{"formula": "YIr₂GeP", "sg": "I4mm", "xc": "HISS", "volume [Å³ per atom]": 16.1}
{"formula": "MnGeI₄", "sg": "C2/m", "xc": "r2SCAN+rVV10", "density [g/cm³]": 5.078, "mean distance to the nearest neighbour [Å]": 2.922, "lattice constant a [Å]": 13.95, "lattice constant b [Å]": 4.164, "lattice constant c [Å]": 7.265, "β of the conventional cell [°]": 100.0}
{"formula": "Ni₂CuSn₄", "sg": "R3̄m", "case": "+1% (0001) biaxial strain", "xc": "PET-OMAD-S (machine-learned potential)", "energy relative to the unstrained cell [meV/atom]": 1.670, "mean in-plane stress, positive in tension [GPa]": 1.437}
{"formula": "V3GeSi5", "sg": "I4mm", "xc": "SevenNet-l3i5 (machine-learned potential)", "bulk modulus [GPa]": 187}
{"formula": "CoAl₄Ni₂Cu", "sg": "P4mm", "xc": "r2SCAN", "formation energy [eV per atom]": -0.55}
{"formula": "SnSi₈C", "sg": "R3m", "xc": "revTPSS", "remark": "doubtful: it includes the strain energy of another functional's geometry", "formation energy [eV per atom]": 0.28}
{"formula": "Mg₄RuAg₃", "sg": "P4/mmm", "xc": "SCAN", "density of states within about 0.2 eV of the Fermi level [states/eV per atom]": 0.536}
{"formula": "CoNi₆Sb", "sg": "P4/mmm", "case": "-0.5% (110) biaxial strain", "xc": "GAM", "magnetic moment [μB per atom]": 0.56}
{"formula": "Cu₂AsCl", "sg": "P3m1", "case": "under 4.5 GPa", "xc": "PBEsol+D3(BJ)", "volume [Å³ per atom]": 14.9}
{"formula": "Be₂SnGePAs₃", "sg": "P1", "xc": "PET-OMat-S (machine-learned potential)", "bulk modulus [GPa]": 66}
{"formula": "Sc₃InGaN₅", "sg": "Imm2", "case": "-4.5% (001) biaxial strain", "xc": "PBEsol", "hole mass (harmonic mean over directions) [m_e]": 0.442, "energy relative to the unstrained cell [meV/atom]": 68.62, "mean in-plane stress, positive in tension [GPa]": -22.86}
{"formula": "C10H6O6", "sg": "C2/c", "case": "at 3 GPa", "xc": "HSE06+D3(BJ)", "calculated smallest direct gap [eV]": 3.220, "hole mass (harmonic mean over directions) [m_e]": 1.998}